Relaxed structures from a DFT study of Ni(PF3)4 adsorbed on Al/Ni-terminated NiAl(110) precovered with 1.8 PF3 per nm²

They can include metastable forms and reference structures, such as a clean host or a free molecule. Learned potentials proposed many of the starting structures, and made any amorphous part.

A slab (Al56F21Ni57P7), relaxed in rev-vdW-DF2 with the first 56 atoms held:
141
Lattice="14.112 0 0 -4.704 11.6418 0 0 0 27.5" pbc="T T F"
Ni 0 0 6
Ni 7.056 0 6
Al 4.704 0.832 6
Al 11.76 0.832 6
Ni 2.352 1.663 6
Ni 9.408 1.663 6
Al 0 2.495 6
Al 7.056 2.495 6
Ni 4.704 3.326 6
Ni 11.76 3.326 6
Al 2.352 4.158 6
Al 9.408 4.158 6
Ni 0 4.989 6
Ni 7.056 4.989 6
Al -2.352 5.821 6
Al 4.704 5.821 6
Ni 2.352 6.652 6
Ni 9.408 6.652 6
Al 0 7.484 6
Al 7.056 7.484 6
Ni -2.352 8.316 6
Ni 4.704 8.316 6
Al 2.352 9.147 6
Al 9.408 9.147 6
Ni 0 9.979 6
Ni 7.056 9.979 6
Al -2.352 10.81 6
Al 4.704 10.81 6
Ni 3.528 0 8.037
Ni 10.584 0 8.037
Al 1.176 0.832 8.037
Al 8.232 0.832 8.037
Ni 5.88 1.663 8.037
Ni 12.936 1.663 8.037
Al 3.528 2.495 8.037
Al 10.584 2.495 8.037
Ni 1.176 3.326 8.037
Ni 8.232 3.326 8.037
Al -1.176 4.158 8.037
Al 5.88 4.158 8.037
Ni 3.528 4.989 8.037
Ni 10.584 4.989 8.037
Al 1.176 5.821 8.037
Al 8.232 5.821 8.037
Ni -1.176 6.652 8.037
Ni 5.88 6.652 8.037
Al 3.528 7.484 8.037
Al 10.584 7.484 8.037
Ni 1.176 8.316 8.037
Ni 8.232 8.316 8.037
Al -1.176 9.147 8.037
Al 5.88 9.147 8.037
Ni -3.528 9.979 8.037
Ni 3.528 9.979 8.037
Al 1.176 10.81 8.037
Al 8.232 10.81 8.037
Ni 4.7 3.335 10.034
Ni 11.765 3.316 10.025
Ni 7.054 4.986 10.045
Ni 2.361 6.653 10.036
Ni 9.398 6.655 10.03
Ni 4.694 8.318 10.033
Ni 0.002 9.99 10.036
Ni 2.353 11.634 10.035
Al 4.709 0.837 10.051
Al 11.743 0.82 10.091
Ni 9.421 1.642 10.077
Ni 2.346 1.682 10.059
Al 0.017 2.51 10.093
Al 7.059 2.496 10.059
Al 2.339 4.154 10.106
Al 9.408 4.154 10.058
Ni 0.011 4.975 10.083
Al -2.353 5.822 10.056
Al 4.706 5.825 10.063
Al 0 7.486 10.061
Al 7.048 7.477 10.058
Ni -2.362 8.338 10.075
Al 2.348 9.144 10.061
Al 9.419 9.155 10.093
Ni 7.04 9.985 10.064
Al -2.361 10.806 10.095
Al 4.714 10.817 10.102
Ni -4.698 11.636 10.059
Ni 3.567 0.027 11.972
Ni 5.883 1.668 11.987
Ni 12.935 1.666 11.966
Ni 8.229 3.328 11.986
Ni 3.558 5.011 11.989
Ni 10.56 4.99 11.989
Ni 5.875 6.627 11.998
Ni -1.18 6.656 11.981
Ni 1.196 8.335 11.998
Ni 8.204 8.293 11.975
Ni 3.501 9.96 11.985
Al 1.188 0.842 12.101
Al 8.185 0.845 12.148
Al 3.573 2.493 12.147
Al 10.575 7.44 12.142
Al 5.865 9.084 12.147
Al 8.22 10.805 12.099
Al 10.581 2.531 12.156
Al 5.887 4.15 12.213
Al -1.226 4.177 12.159
Al 8.226 5.817 12.209
Al 1.182 5.88 12.155
Al 3.533 7.483 12.22
Al -1.129 9.137 12.154
Al 1.178 10.818 12.219
Ni 1.182 3.355 12.275
Ni -3.52 9.977 12.256
Ni 5.857 11.628 12.269
P -3.567 10.008 14.329
P 5.823 11.553 14.348
P 1.229 3.328 14.356
F 9.23 0.364 15.141
F 2.616 3.183 15.111
F -3.458 8.637 15.134
F 6.029 10.171 15.101
F 9.273 10.563 15.099
F 11.573 0.748 15.187
F 0.461 2.195 15.152
F 0.687 4.56 15.195
F -2.48 10.799 15.16
F 11.899 3.67 15.559
F 8.403 6.746 15.597
F 9.535 3.436 15.737
F -1.187 6.92 15.678
P 10.753 3.919 16.623
P 8.895 6.743 17.101
P -1.715 6.85 17.164
F 8.719 8.281 17.399
F 10.945 2.597 17.464
F -1.638 8.387 17.507
Ni 10.668 5.75 17.619
F 7.552 6.237 17.759
F -0.364 6.404 17.85
P 10.644 5.405 19.686
F 9.459 4.574 20.312
F 11.843 4.621 20.345
F 10.605 6.632 20.678

A slab (Al56F21Ni57P7), relaxed in rev-vdW-DF2 with the first 56 atoms held:
141
Lattice="14.112 0 0 -4.704 11.6418 0 0 0 27.5" pbc="T T F"
Ni 0 0 6
Ni 7.056 0 6
Al 4.704 0.832 6
Al 11.76 0.832 6
Ni 2.352 1.663 6
Ni 9.408 1.663 6
Al 0 2.495 6
Al 7.056 2.495 6
Ni 4.704 3.326 6
Ni 11.76 3.326 6
Al 2.352 4.158 6
Al 9.408 4.158 6
Ni 0 4.989 6
Ni 7.056 4.989 6
Al -2.352 5.821 6
Al 4.704 5.821 6
Ni 2.352 6.652 6
Ni 9.408 6.652 6
Al 0 7.484 6
Al 7.056 7.484 6
Ni -2.352 8.316 6
Ni 4.704 8.316 6
Al 2.352 9.147 6
Al 9.408 9.147 6
Ni 0 9.979 6
Ni 7.056 9.979 6
Al -2.352 10.81 6
Al 4.704 10.81 6
Ni 3.528 0 8.037
Ni 10.584 0 8.037
Al 1.176 0.832 8.037
Al 8.232 0.832 8.037
Ni 5.88 1.663 8.037
Ni 12.936 1.663 8.037
Al 3.528 2.495 8.037
Al 10.584 2.495 8.037
Ni 1.176 3.326 8.037
Ni 8.232 3.326 8.037
Al -1.176 4.158 8.037
Al 5.88 4.158 8.037
Ni 3.528 4.989 8.037
Ni 10.584 4.989 8.037
Al 1.176 5.821 8.037
Al 8.232 5.821 8.037
Ni -1.176 6.652 8.037
Ni 5.88 6.652 8.037
Al 3.528 7.484 8.037
Al 10.584 7.484 8.037
Ni 1.176 8.316 8.037
Ni 8.232 8.316 8.037
Al -1.176 9.147 8.037
Al 5.88 9.147 8.037
Ni -3.528 9.979 8.037
Ni 3.528 9.979 8.037
Al 1.176 10.81 8.037
Al 8.232 10.81 8.037
Ni 0.001 0.004 10.017
Ni 7.058 0.002 10.043
Ni 9.401 1.66 10.028
Ni 4.708 3.335 10.037
Ni 7.053 4.983 10.028
Ni 2.359 6.65 10.032
Ni -2.35 8.319 10.026
Ni 4.698 8.302 10.031
Ni -0.006 9.982 10.04
Al 4.702 0.835 10.064
Al 11.755 0.825 10.051
Ni 2.339 1.687 10.084
Al 0.013 2.507 10.095
Al 7.053 2.493 10.058
Ni 11.746 3.336 10.07
Al 2.342 4.15 10.106
Al 9.419 4.167 10.101
Ni 0.019 4.987 10.062
Al 4.706 5.817 10.052
Al 11.748 5.814 10.092
Ni 9.406 6.648 10.126
Al 0.008 7.492 10.053
Al 7.068 7.49 10.1
Al 2.35 9.148 10.061
Al 9.396 9.135 10.098
Ni 7.072 9.956 10.085
Al -2.351 10.817 10.055
Al 4.702 10.804 10.061
Ni 3.527 0.002 11.985
Ni 5.902 1.657 11.992
Ni 12.912 1.668 11.973
Ni 8.2 3.285 11.984
Ni 3.563 5.01 11.982
Ni 5.832 6.631 11.983
Ni -1.124 6.681 11.969
Ni 1.184 8.343 11.992
Ni -3.497 9.994 11.983
Ni 3.5 9.976 11.994
Ni 5.87 11.613 11.983
Al 10.567 2.431 12.14
Al -1.17 4.171 12.096
Al 8.168 5.785 12.124
Al 10.644 7.511 12.12
Al 5.823 9.145 12.146
Al 8.242 10.864 12.139
Al 1.167 0.795 12.15
Al 8.239 0.813 12.211
Al 3.585 2.482 12.157
Al 5.881 4.147 12.23
Al 1.198 5.871 12.158
Al 3.513 7.491 12.206
Al -1.167 9.158 12.211
Al 1.165 10.818 12.188
Ni 1.204 3.33 12.272
Ni 10.569 4.981 12.265
Ni 8.224 8.32 12.259
P 10.565 4.879 14.344
P 8.229 8.432 14.339
P 1.182 3.299 14.353
F 1.397 1.936 15.138
F 10.894 3.51 15.077
F -0.12 3.76 15.135
F 9.232 5.194 15.145
F 9.564 8.129 15.141
F 7.886 9.8 15.071
F 2.221 4.161 15.179
F 11.533 5.793 15.196
F 7.266 7.515 15.195
F 0.522 6.758 15.538
F 3.701 7.2 15.468
F 0.397 11.6 15.544
F -0.913 8.671 15.557
F 4.666 9.377 15.637
F 7.459 0.291 15.703
P 0.237 8.028 16.432
P 3.67 8.449 16.439
P 1.596 11.206 16.495
Ni 1.834 9.214 17.101
F -0.68 7.331 17.511
F 4.694 7.91 17.512
F 6.071 0.669 17.6
P 1.831 9.168 19.201
F 2.051 7.793 19.94
F 0.541 9.639 19.977
F 2.895 10.023 19.99

A slab (Al56F21Ni57P7), relaxed in rev-vdW-DF2 with the first 56 atoms held:
141
Lattice="14.112 0 0 -4.704 11.6418 0 0 0 27.5" pbc="T T F"
Ni 0 0 6
Ni 7.056 0 6
Al 4.704 0.832 6
Al 11.76 0.832 6
Ni 2.352 1.663 6
Ni 9.408 1.663 6
Al 0 2.495 6
Al 7.056 2.495 6
Ni 4.704 3.326 6
Ni 11.76 3.326 6
Al 2.352 4.158 6
Al 9.408 4.158 6
Ni 0 4.989 6
Ni 7.056 4.989 6
Al -2.352 5.821 6
Al 4.704 5.821 6
Ni 2.352 6.652 6
Ni 9.408 6.652 6
Al 0 7.484 6
Al 7.056 7.484 6
Ni -2.352 8.316 6
Ni 4.704 8.316 6
Al 2.352 9.147 6
Al 9.408 9.147 6
Ni 0 9.979 6
Ni 7.056 9.979 6
Al -2.352 10.81 6
Al 4.704 10.81 6
Ni 3.528 0 8.037
Ni 10.584 0 8.037
Al 1.176 0.832 8.037
Al 8.232 0.832 8.037
Ni 5.88 1.663 8.037
Ni 12.936 1.663 8.037
Al 3.528 2.495 8.037
Al 10.584 2.495 8.037
Ni 1.176 3.326 8.037
Ni 8.232 3.326 8.037
Al -1.176 4.158 8.037
Al 5.88 4.158 8.037
Ni 3.528 4.989 8.037
Ni 10.584 4.989 8.037
Al 1.176 5.821 8.037
Al 8.232 5.821 8.037
Ni -1.176 6.652 8.037
Ni 5.88 6.652 8.037
Al 3.528 7.484 8.037
Al 10.584 7.484 8.037
Ni 1.176 8.316 8.037
Ni 8.232 8.316 8.037
Al -1.176 9.147 8.037
Al 5.88 9.147 8.037
Ni -3.528 9.979 8.037
Ni 3.528 9.979 8.037
Al 1.176 10.81 8.037
Al 8.232 10.81 8.037
Ni 0.003 0.015 10.031
Ni 2.355 1.663 10.046
Ni 4.697 3.319 10.027
Ni 11.767 3.335 10.023
Ni -0.002 4.991 10.046
Ni 2.346 6.638 10.026
Ni 9.412 6.66 10.023
Ni -2.356 8.317 10.043
Ni 0.002 9.978 10.045
Ni 2.349 11.635 10.024
Al 4.7 0.826 10.056
Al 11.749 0.826 10.099
Ni 9.407 1.666 10.129
Al 0.006 2.502 10.058
Al 7.068 2.502 10.096
Al 2.347 4.15 10.06
Al 9.395 4.15 10.093
Ni 7.057 4.987 10.13
Al -2.347 5.828 10.058
Al 4.718 5.823 10.098
Al -0.005 7.483 10.062
Al 7.044 7.474 10.093
Ni 4.706 8.293 10.061
Al 2.344 9.142 10.052
Al 9.414 9.156 10.052
Ni 7.051 9.999 10.071
Al -2.35 10.812 10.066
Al 4.716 10.82 10.091
Ni 5.824 1.618 11.983
Ni 12.995 1.691 11.982
Ni 1.176 3.326 11.995
Ni 3.478 4.965 11.983
Ni 10.632 5.028 11.979
Ni -1.173 6.661 11.996
Ni 1.146 8.309 11.988
Ni 8.271 8.36 11.973
Ni 3.494 9.941 11.97
Ni -3.504 9.983 11.991
Ni -1.174 11.637 11.991
Al 8.172 0.791 12.117
Al 10.656 2.532 12.112
Al 5.825 4.104 12.121
Al 8.283 5.877 12.116
Al 3.459 7.48 12.128
Al 5.879 9.135 12.082
Al 8.293 10.821 12.149
Al 1.195 0.83 12.213
Al 3.513 2.487 12.223
Ni 8.242 3.327 12.247
Al -1.161 4.168 12.215
Al 1.16 5.819 12.207
Al 10.593 7.5 12.215
Al -1.177 9.147 12.193
Al 1.17 10.791 12.22
Ni 10.594 0.009 12.26
Ni 5.859 6.632 12.266
P 8.354 3.394 14.321
P 5.689 6.68 14.342
P 5.898 11.498 14.336
F 4.525 7.525 15.023
F 6.276 10.12 15.032
F 9.686 2.942 15.063
F 8.209 4.777 15.087
F 5.421 5.34 15.147
F 9.267 0.105 15.155
F 11.557 0.766 15.207
F 7.342 2.572 15.213
F 6.867 7.231 15.234
F -1.144 4.532 15.548
F 10.938 5.792 15.534
F 1.647 6.172 15.501
F 1.656 8.559 15.611
F -1.135 10.093 15.578
F -3.218 8.936 15.701
P -1.888 5.612 16.433
P 1.121 7.33 16.442
P -1.868 9.049 16.512
Ni -0.865 7.31 17.113
F 11.606 4.622 17.497
F 2.279 7.271 17.515
F -2.363 10.062 17.618
P -0.841 7.256 19.212
F -0.157 6.038 19.942
F -2.209 7.251 19.996
F -0.132 8.421 20.003

A slab (Al56F21Ni57P7), relaxed in rev-vdW-DF2 with the first 56 atoms held:
141
Lattice="14.112 0 0 -4.704 11.6418 0 0 0 27.5" pbc="T T F"
Ni 0 0 6
Ni 7.056 0 6
Al 4.704 0.832 6
Al 11.76 0.832 6
Ni 2.352 1.663 6
Ni 9.408 1.663 6
Al 0 2.495 6
Al 7.056 2.495 6
Ni 4.704 3.326 6
Ni 11.76 3.326 6
Al 2.352 4.158 6
Al 9.408 4.158 6
Ni 0 4.989 6
Ni 7.056 4.989 6
Al -2.352 5.821 6
Al 4.704 5.821 6
Ni 2.352 6.652 6
Ni 9.408 6.652 6
Al 0 7.484 6
Al 7.056 7.484 6
Ni -2.352 8.316 6
Ni 4.704 8.316 6
Al 2.352 9.147 6
Al 9.408 9.147 6
Ni 0 9.979 6
Ni 7.056 9.979 6
Al -2.352 10.81 6
Al 4.704 10.81 6
Ni 3.528 0 8.037
Ni 10.584 0 8.037
Al 1.176 0.832 8.037
Al 8.232 0.832 8.037
Ni 5.88 1.663 8.037
Ni 12.936 1.663 8.037
Al 3.528 2.495 8.037
Al 10.584 2.495 8.037
Ni 1.176 3.326 8.037
Ni 8.232 3.326 8.037
Al -1.176 4.158 8.037
Al 5.88 4.158 8.037
Ni 3.528 4.989 8.037
Ni 10.584 4.989 8.037
Al 1.176 5.821 8.037
Al 8.232 5.821 8.037
Ni -1.176 6.652 8.037
Ni 5.88 6.652 8.037
Al 3.528 7.484 8.037
Al 10.584 7.484 8.037
Ni 1.176 8.316 8.037
Ni 8.232 8.316 8.037
Al -1.176 9.147 8.037
Al 5.88 9.147 8.037
Ni -3.528 9.979 8.037
Ni 3.528 9.979 8.037
Al 1.176 10.81 8.037
Al 8.232 10.81 8.037
Al 11.762 0.829 10.05
Ni 9.414 1.66 10.034
Ni 4.703 3.334 10.033
Ni 11.759 3.317 10.032
Ni 7.053 4.99 10.041
Ni 2.353 6.655 10.023
Ni 9.402 6.657 10.033
Ni 0 9.98 10.021
Ni 7.057 9.978 10.027
Al 4.71 0.836 10.051
Ni 2.347 1.677 10.064
Al 0.011 2.503 10.098
Al 7.061 2.495 10.061
Al 2.338 4.15 10.103
Al 9.406 4.157 10.059
Ni 0.014 4.971 10.082
Al 4.704 5.826 10.058
Al 11.758 5.821 10.059
Al -0.004 7.48 10.053
Al 7.048 7.482 10.057
Ni -2.363 8.334 10.08
Ni 4.69 8.338 10.083
Al 2.365 9.157 10.098
Al 9.421 9.156 10.103
Al -2.366 10.802 10.095
Al 4.692 10.802 10.103
Ni 2.366 11.624 10.082
Ni 9.412 11.624 10.068
Ni 3.535 0.022 11.974
Ni 10.596 0.023 11.981
Ni 12.903 1.646 11.977
Ni 5.903 1.67 11.984
Ni 8.238 3.346 11.993
Ni 3.557 4.986 11.987
Ni 10.555 4.97 11.991
Ni -1.179 6.649 11.98
Ni 5.88 6.647 11.989
Ni 1.171 8.317 11.982
Ni 8.217 8.287 11.979
Al 1.169 0.842 12.101
Al 3.528 7.434 12.15
Al 8.24 0.879 12.156
Al 3.582 2.483 12.152
Al 10.579 2.497 12.208
Al -1.228 4.17 12.151
Al 5.889 4.157 12.209
Al 8.225 5.821 12.195
Al 1.182 5.873 12.151
Al 10.583 7.432 12.154
Al -1.132 9.136 12.151
Al 5.921 9.135 12.161
Al 1.129 10.83 12.152
Al 8.189 10.813 12.165
Ni 1.174 3.347 12.268
Ni -3.533 9.963 12.265
Ni 3.531 9.979 12.262
P 3.492 9.921 14.342
P -3.491 10.03 14.345
P 1.202 3.375 14.351
F 2.455 2.796 15.13
F 1.117 4.755 15.131
F 3.531 8.527 15.102
F -2.268 9.413 15.144
F 2.261 10.531 15.136
F -3.504 11.434 15.089
F 0.087 2.617 15.176
F 9.468 9.357 15.194
F 4.633 10.625 15.185
F 10.387 1.904 15.539
F 7.534 6.62 15.536
F 10.725 6.646 15.495
F 8.001 1.834 15.592
F 11.98 4.62 15.631
F 6.323 4.569 15.68
P 9.198 2.398 16.456
P 7.424 5.364 16.488
P 10.876 5.396 16.452
Ni 9.167 4.385 17.12
F 9.255 1.24 17.527
F -2.281 6.06 17.52
F 6.475 6.001 17.577
P 9.188 4.379 19.22
F 7.984 3.724 19.999
F 10.368 3.654 19.974
F 9.236 5.754 19.991
